Simulation summary

PBEsol (partly with r2SCAN force constants) + T-matrix and Boltzmann transport gives vanadium on the Si site in zinc-blende Ge0.5Si0.5 (ordered model, q = -1, spin moment 2 μB, without phonon-carrier scattering, n_def = 1×10²⁰ cm⁻³) (remark: the same calculation in r2SCAN missed its lab check on dopants that give free carriers; leaves out scattering by the defect's spin or reorientation; from a small supercell, whose images affect the defect strongly; the real, disordered material conducts heat much less well) a mean phonon-defect scattering rate from the force-constant change alone (0.5 THz) of 0.045 ns⁻¹, a mean phonon-defect scattering rate from the force-constant change alone (1 THz) of 0.85 ns⁻¹, a mean phonon-defect scattering rate from the force-constant change alone (1.5 THz) of 6.7 ns⁻¹, a mean phonon-defect scattering rate from the force-constant change alone (2 THz) of 97 ns⁻¹, a mean phonon-defect scattering rate from the force-constant change alone (3 THz) of 91 ns⁻¹ and a mean phonon-defect scattering rate from the force-constant change alone (4 THz) of 73 ns⁻¹.
r2SCAN on r2SCAN+rVV10 geometries gives an S atom (bonded to 2 H, and to Ti of the surface) of intact adsorbed H2S on clean C54-TiSi2(001) slab (surface coverage 0.64 nm⁻²) (remark: the thin slab distorts; the surface is metastable, as it has a lower form; at best metastable, as a reacted form is lower) a Bader charge of S (ground state) of -0.05 e, a Bader charge of S (with the core hole, counting its charge) of -0.22 e and an adsorbate's gain of Bader electrons with the core hole (which overstates the charge transfer) of 0.73.
scalar-relativistic r2SCAN predicts that an isolated system of one neutral oxygen atom and one neutral strontium atom (lowest-lying state found, taken as positive with the positive pole at Sr) has a dipole moment (0.45 Å apart) of 2.33 D, a dipole moment (0.5 Å apart) of 0.67 D, a dipole moment (0.6 Å apart) of 1.95 D, a dipole moment (0.7 Å apart) of 1.51 D, a dipole moment (0.8 Å apart) of 1.30 D and a dipole moment (0.9 Å apart) of 1.16 D.
RPBE + Boltzmann transport with electron-phonon scattering gives B11 ZrAg (P4/nmm) (remark: the same calculation in r2SCAN missed its lab check) a phonon-limited resistivity at 295 K (along a) of 16.1 μΩ cm, a phonon-limited resistivity at 295 K (along c) of 18.4 μΩ cm, a phonon-limited resistivity at 295 K (from the conductivity's mean over directions) of 16.8 μΩ cm and an electron mean free path at 295 K, as ρλ over the phonon-limited resistivity of 8.21 nm.
(RPA+rSE)@PBEsol//r2SCAN+rVV10 predicts that the reaction HF(g) → HF(surface, split or whole) on restructured a-SiO2 with OH groups after adsorption of 1.4 HF molecules per nm² (in-plane supercell area: 1.45 nm2) (remark: not checked against measurements; a rebuilt layer, which a real surface needn't reach; one patch of a glass that a learned potential made) has a mean reaction energy (from zero up to this coverage) of -1.02 eV.
HSE06 hybrid DFT gives the point defect N_B in BN (F-43m) (minimum-energy configuration at every charge state) (remark: not checked against measurements) a relaxation volume (charge 0) of 1.8 Å³, a slope of the formation energy with tensile biaxial strain in the (001) plane (charge 0) of -69 meV/%, a slope of the formation energy with tensile strain under uniaxial stress along [110] (charge 0, minimum over orientations) of -134 meV/% and a slope of the formation energy with tensile strain under uniaxial stress along [110] (charge 0, maximum over orientations) of 64 meV/%.
HSE06 on r2SCAN+rVV10 geometries gives a Pca2_1 ZrO2 (010) slab in vacuum (4 cation layers) (c as the polar axis, uptake of 2 H2O per surface in a 27 Å² cell) (remark: not checked against measurements) an energy of the crystal that it was cut from relative to the bulk monoclinic (P21/c) phase of 62.7 meV per cation.
binary-encounter-Bethe (BEB) theory on Hartree-Fock orbitals with an ωB97M-V threshold predicts that gaseous Ni(CO)3(NH3) (name: amminetricarbonylnickel) (remark: not checked against measurements; its ionization threshold is unsure; Hartree-Fock's electronic state may differ from DFT's) has an electron-impact ionization rate coefficient (Maxwellian electrons, kT = 2 eV) of 4.8e-16 m³/s, an electron-impact ionization rate coefficient (Maxwellian electrons, kT = 3 eV) of 2.7e-15 m³/s, an electron-impact ionization rate coefficient (Maxwellian electrons, kT = 5 eV) of 1.5e-14 m³/s and an electron-impact ionization rate coefficient (Maxwellian electrons, kT = 10 eV) of 7.7e-14 m³/s.
HSE06 on r2SCAN+rVV10 geometries predicts that W dopant on the Hf site at the 180° (100) domain wall in orthorhombic Pca2_1 Hf0.5Zr0.5O2 (with the tetragonal pattern reversed and the polar layers in register, cations ordered in planes that alternate along c, charge +2, defect at (0, 0, 0) of the non-polar parent's cell, one defect per 51 Å² of wall, wall moving with oxygen crossing the cation plane) (remark: not checked against measurements) has a barrier for the same area of wall without the defect of 0.106 eV.
HSE06 (relaxed in HSE06) gives interstitial H in amorphous In-Ga-Zn oxide (In:Ga:Zn = 1:3:6) (154-atom sample no. 7, Fermi level at the conduction band minimum, against ½H2) (remark: a learned potential made the glass; not checked against measurements) a formation energy at the most stable site (charge +1) of -0.54 eV and a formation energy at the most stable site (charge -1, counting only the hydride at -1) of 0.13 eV.
DFT-LDA gives Hf-doped wurtzite ZnO with Hf on 2.08% of cation sites and charge-compensating vacancies on 2.08% of cation sites (single-domain, fully relaxed Zn46HfO48 supercell, one special quasi-random structure) (remark: not checked against measurements) a piezoelectric constant e33 of 1.51 C/m², a piezoelectric constant e31 of -0.58 C/m², a piezoelectric constant e15 of -0.49 C/m² and a piezoelectric constant e31,f of a clamped film of -1.41 C/m².
HSE06 hybrid DFT gives Al_Si-N_Si in Si (charge -1, spin 1/2, about Cs symmetry, nucleus: Si with 4 Si at 2.35 to 2.36 Å, 3.75 Å from the atom with the most spin, mean of 2 alike) (remark: the isotropic part lacks core polarization) an isotropic ²⁹Si hyperfine coupling a of -36.1 MHz and an axial ²⁹Si hyperfine coupling b (A∥ = a + 2b) of -3.91 MHz.